First-principles data

Calculations on one impact of a neutral 4 eV Xe atom on clean (111) surface of platinum (incident at 45° from the normal, on a line that passes 1.59 Å from Pt at the top and 1.69 Å from Pt at the top, slab at 0 K, depths below the host's highest atom, negative above it) with r2SCAN molecular dynamics (remark: one trajectory, not a mean) yield a projectile depth d(t = 143.3 fs) of -2.02 Å, a projectile depth d(t = 173.3 fs) of -2.01 Å, a projectile depth d(t = 245.3 fs) of -2.60 Å, a projectile depth d(t = 281.3 fs) of -3.00 Å, a projectile depth d(t = 317.3 fs) of -3.41 Å and a projectile depth d(t = 389.3 fs) of -4.22 Å.
With r2SCAN molecular dynamics, we obtain for one impact of a neutral 35 eV Ar atom on clean (111) surface of copper (incident along the normal, on a line that passes 0.71 Å from Cu at the top and 1.90 Å from Cu at the top, slab at 0 K, depths below the host's highest atom, negative above it) (remark: one trajectory, not a mean) a projectile depth d(t = 1 fs) of -3.92 Å, a projectile depth d(t = 6 fs) of -3.27 Å, a projectile depth d(t = 11 fs) of -2.62 Å, a projectile depth d(t = 16 fs) of -1.97 Å, a projectile depth d(t = 21.3 fs) of -1.33 Å and a projectile depth d(t = 25.2 fs) of -0.98 Å.
Calculations on one impact of a neutral 15 eV He atom on bare W(100) (incident along the normal, on a line that passes 0.90 Å from W at the top and 1.31 Å from W 1.5 Å below the top, slab at 0 K, depths below the host's highest atom, negative above it) with r2SCAN molecular dynamics (remark: one trajectory, not a mean) yield a projectile depth d(t = 0.5 fs) of -3.37 Å, a projectile depth d(t = 2.9 fs) of -2.72 Å, a projectile depth d(t = 5.3 fs) of -2.07 Å, a projectile depth d(t = 7.8 fs) of -1.42 Å, a projectile depth d(t = 10.6 fs) of -0.80 Å and a projectile depth d(t = 11.2 fs) of -0.70 Å.
Calculations on one impact of a neutral 50 eV Ar atom on Br-terminated Si(100)-(2×1) (one Br per dimer atom) (incident along the normal, aimed at a point 0.1 Å from the highest atom, which is Br, on a line that passes 0.10 Å from Br 2.1 Å above the top and 0.70 Å from Si at the top, slab at 0 K, depths below the host's highest atom, negative above it) with r2SCAN molecular dynamics (remark: one trajectory, not a mean) yield a projectile depth d(t = 43.5 fs) of -4.44 Å.
Calculations on one impact of a neutral 25 eV Ar atom on amorphous SiO2 with 1.4 free OH per nm² (incident along the normal, on a line that passes 0.34 Å from O 0.6 Å below the top and 1.46 Å from Si 1.2 Å below the top, slab at 0 K, depths below the host's highest atom, negative above it) with r2SCAN molecular dynamics (remark: one trajectory, not a mean; a learned potential made the glass) yield a projectile depth d(t = 1.2 fs) of -2.67 Å, a projectile depth d(t = 7.1 fs) of -2.02 Å, a projectile depth d(t = 13.1 fs) of -1.38 Å, a projectile depth d(t = 19.8 fs) of -0.74 Å, a projectile depth d(t = 21.3 fs) of -0.63 Å and a projectile depth d(t = 32 fs) of -0.11 Å.
Calculations on one impact of a neutral 15 eV Ar atom on restructured model of amorphous Si3N4 containing NH2 and NH (incident along the normal, aimed at a point 0.1 Å from the highest Si atom, on a line that passes 0.60 Å from H 0.7 Å above the top and 0.66 Å from N at the top, slab at 0 K, depths below the host's highest atom, negative above it) with r2SCAN molecular dynamics (remark: one trajectory, not a mean; a learned potential made the glass) yield a projectile depth d(t = 51.3 fs) of -0.59 Å, a projectile depth d(t = 76 fs) of -0.15 Å, a projectile depth d(t = 111.7 fs) of -0.51 Å, a projectile depth d(t = 134.9 fs) of -1.03 Å, a projectile depth d(t = 170.3 fs) of -2.05 Å and a projectile depth d(t = 186.9 fs) of -2.54 Å.
With r2SCAN molecular dynamics, we obtain for one impact of a neutral 15 eV Ar atom on clean m-HfO2(-111) (incident along the normal, aimed at a point 0.1 Å from the highest Hf atom, on a line that passes 1.69 Å from O at the top and 0.10 Å from Hf 0.9 Å below the top, slab at 0 K, depths below the host's highest atom, negative above it) (remark: one trajectory, not a mean) a projectile depth d(t = 1.3 fs) of -3.54 Å, a projectile depth d(t = 8.9 fs) of -2.89 Å, a projectile depth d(t = 16.6 fs) of -2.24 Å, a projectile depth d(t = 24.3 fs) of -1.59 Å, a projectile depth d(t = 32.7 fs) of -0.96 Å and a projectile depth d(t = 38.4 fs) of -0.75 Å.
With r2SCAN molecular dynamics, we obtain for one impact of a neutral 48 eV Ar atom on graphite(0001) surface (incident along the normal, aimed at a point 0.1 Å from the middle of the widest gap between the top atoms, on a line that passes 1.32 Å from C at the top and 1.36 Å from C at the top, slab at 0 K, depths below the host's highest atom, negative above it) (remark: one trajectory, not a mean) a projectile depth d(t = 57 fs) of -0.51 Å, a projectile depth d(t = 74.9 fs) of -1.11 Å, a projectile depth d(t = 86.1 fs) of -1.69 Å, a projectile depth d(t = 96.7 fs) of -2.30 Å and a projectile depth d(t = 107.6 fs) of -2.94 Å.